DFT results

formula & symmetry & case & method & Bader charge on Be [e] & magnetic moment on the Be atom [Bohr magnetons] & defect relaxation volume [Å³] & minimum Be-Ta distance [Å] \\
\hline
Ta4N3 & I4/mmm & beryllium interstitial (Be_{i}), vacancy-ordered rock-salt structure & r2SCAN & 0.55 & 0 & 6.3 & 2.19 \\